First-principles data

- Mo4 S1 Se7, Va_Mo^{0} (next to 6 Se) in a sheet, 36-atom cell: r2SCAN (remark: doubtful) work function 5.08 eV
- Al, (001) film, about 10 Å thick: PBEsol work function 4.34 eV
- Sc1 Zn3(0001) slab (#194), 4.4 Å film: PBE work function 4.18 eV
- Ni1 Pt1, (110) film, about 8 Å thick ({100} on the underlying cubic axes), with Cu for the outermost Pt: PBE work function 4.64 eV
- ScSbSeTe2 (R3m), sheet, 2 layers: PBE+D3(BJ) (remark: doubtful) work function 5.62 eV
- L21 Co2FeAl(110) slab, 8.0 Å film: PBEsol work function 4.86 eV
- B2 AlRu (Pm-3m), (110) surface, 8.4 Å film: LDA work function 4.93 eV
- Al6 Nb1 Ta1(010) slab (#12), 5.7 Å film: r2SCAN work function 4.43 eV